Simulation summary

According to r²SCAN+rVV10, the band of the Si-O stretch of OH bonded to Si (mixed with the bend of OH bonded to Si; motion of the slab's own bonds; the lower in wavenumber of 2 such; 3 modes per cell) at the reacting site before the step Sn-O-H* + HfCl4 → Sn-O-HfCl3* + HCl (earlier: SnCl4 binds at O-H and loses Cl as HCl, then H2O replaces the grafted group's Cl with OH, releasing HCl (three times)) on OH-terminated α-cristobalite SiO₂(101) with 4.9 single Si-OH groups per nm² (A_cell = 1.6 nm²) (remark: not checked against measurements) has an infrared intensity per cell for polarization perpendicular to the surface of 330 km/mol.

At the GGA-PBEsol level, the band of the wag of NH2 bonded to Hf and Si (the lower in wavenumber of 2 such; one mode per cell) at the reacting site before the step N-HfCl(NH2)2* + NH3 → N-Hf(NH2)3* + HCl (earlier: HfCl4 binds at N-H and loses Cl as HCl, then NH3 replaces the grafted group's Cl with NH2, releasing HCl (twice)) on (0001) surface of β-Si₃N₄ bearing 6.0 NH₂ and 6.0 NH per square nanometer (A_cell = 1.5 nm²) (remark: not checked against measurements; rough, from few k-points) shows an IR intensity per cell summed over both in-plane directions of 220 km/mol.

According to rev-vdW-DF2, the band of the antisymmetric Ir-O stretch of O bonded to three Ir (2 modes per cell) at the reacting site after the step RuO4 → RuO3* + O* on pristine Ir(111) slab (A_cell = 1.0 nm²) (remark: not checked against measurements; the product may have lower forms) has an infrared intensity per cell for polarization perpendicular to the surface of 0.0 km/mol.

According to rev-vdW-DF2, the band of the Mo-Cl stretch of Cl bonded to Mo (one mode per cell) at the reacting site after the step MoO2Cl2 → MoO2Cl* + Cl* on clean germanium (100) surface with p(2×2) dimer buckling (A_cell = 1.3 nm²) (remark: not checked against measurements; the product may have lower forms) has an infrared intensity per cell for polarization perpendicular to the surface of 39 km/mol.

According to rev-vdW-DF2, the band of the bend of SiH bonded to three Si (8 modes per cell) at the reacting site after the step Si-H* + SiMe3(NMe2) → Si-SiMe3* + HNMe2 on H-terminated Si(111) (one H per surface Si atom) (A_cell = 1.2 nm²) (remark: not checked against measurements; the product may have lower forms) has an infrared intensity per cell for polarization perpendicular to the surface of 4.7 km/mol.

At the rev-vdW-DF2 level, the band of the symmetric Ru-C stretch of CH3 bonded to three Ru (one mode per cell) at the reacting site after the step OMe* → O* + CH3* (earlier: OMe is adsorbed alone) on bare Ru(0001) (1.0 nm² cell) (remark: not checked against measurements; the product may have lower forms) shows an infrared intensity per cell for polarization perpendicular to the surface of 0.3 km/mol.

According to rev-vdW-DF2, the band of the antisymmetric C-H stretch of CH3 bonded to N (the lower in wavenumber of 2 such; one mode per cell) at the reacting site after the step SiMe3(NMe2) → SiMe3* + NMe2* on pristine m-ZrO₂(1̄11) surface (A_cell = 1.3 nm²) (remark: not checked against measurements; the product may have lower forms) has an infrared intensity per cell for polarization perpendicular to the surface of 15 km/mol.

At the GGA-PBEsol level, the band of the Mo-O stretch of O bonded to Mo and two Ti (one mode per cell) at the reacting site after the step MoO2Cl2 → MoO2Cl* + Cl* on bare anatase TiO2(101) (1.2 nm² cell) (remark: not checked against measurements; the product may have lower forms; rough, from few k-points) shows an IR intensity per cell summed over both in-plane directions of 520 km/mol.

According to GGA-PBEsol, the band of the O-H stretch of hydrogen-bonded OH bonded to two Zn (one mode per cell) at the reacting site after the step O-SiH3* + H2O → O-SiH2(OH)* + H2 (earlier: SiH3(NiPr2) binds at O-H and loses NiPr2 as HNiPr2) on amorphous InGaZnO₄ surface model (OH coverage = 6.9 nm⁻²) (A_cell = 1.2 nm²) (remark: not checked against measurements; one small patch, and a learned potential made the glass; the product may have lower forms) has an infrared intensity per cell for polarization perpendicular to the surface of 61 km/mol.

At the GGA-PBEsol level, the band of the Sn-Cl stretch of Cl bonded to Sn (one mode per cell) at the reacting site after the step HfCl4 → HfCl3* + Cl* on bare SnO₂(110) in the rutile structure (A_cell = 1.3 nm²) (remark: not checked against measurements; the product may have lower forms; less sure, as it couples to atoms that were held) shows an infrared intensity per cell for polarization perpendicular to the surface of 14 km/mol.

At the r²SCAN+rVV10 level, the band of the in-plane vibration of H bonded to three Mo (mixed with the up-and-down vibration of H bonded to three Mo; the lower in wavenumber of 2 such; one mode per cell) at the reacting site after the step AlHMe2 → AlMe2* + H* on pristine Mo(110) slab (A_cell = 1.1 nm²) (remark: not checked against measurements; the product may have lower forms) shows an infrared intensity per cell for polarization perpendicular to the surface of 2.4 km/mol.

According to GGA-PBEsol, the band of the Si-O stretch of O bonded to Hf and Si (one mode per cell) at the reacting site after the step O-H* + SiMe3(NMe2) → O-SiMe3* + HNMe2 on amorphous HfO₂ surface model (OH coverage = 6.7 nm⁻²) (A_cell = 1.2 nm²) (remark: not checked against measurements; one small patch, and a learned potential made the glass; the product may have lower forms; rough, from few k-points) has an IR intensity per cell summed over both in-plane directions of 320 km/mol.

According to GGA-PBEsol, the band of the Al-O stretch of O bonded to two Al and Hf (one mode per cell) at the reacting site after the step O-H* + HfCl4 → O-HfCl3* + HCl on amorphous Al₂O₃ surface model (OH coverage = 7.2 nm⁻²) (A_cell = 1.1 nm²) (remark: not checked against measurements; one small patch, and a learned potential made the glass; other bonds also changed, which the equation doesn't show; the product may have lower forms; rough, from few k-points) has an IR intensity per cell summed over both in-plane directions of 150 km/mol.

At the rev-vdW-DF2 level, the band of the symmetric Ru-O stretch of O bonded to Pt and Ru (one mode per cell) at the reacting site after the step RuO4 → RuO3* + O* on pristine Pt(111) slab (A_cell = 1.1 nm²) (remark: not checked against measurements; the product may have lower forms) shows an infrared intensity per cell for polarization perpendicular to the surface of 3.3 km/mol.

According to r²SCAN+rVV10, the band of the rock of CH2 bonded to C and S (mixed with the rock of CH3 bonded to C; one mode per cell) at the reacting site after the step EtSH → SEt* + H* (EtSH dissociates at a bond to H) on bare Cu(111) (0.9 nm² cell) (remark: not checked against measurements; the product may have lower forms) has an infrared intensity per cell for polarization perpendicular to the surface of 1.1 km/mol.